Calculated properties

Ir(CO)(ads) on CO-precovered Ir(111) with a CO areal density of 5.8 × 10^14 cm⁻², slab cell with a surface area of 1.03 nm² by rev-vdW-DF2 → shortest adsorbate-surface Ir-Ir bond length 2.50 angstrom, adsorbate Ir–C bond length 1.85 angstrom, adsorbate C–O bond length 1.16 angstrom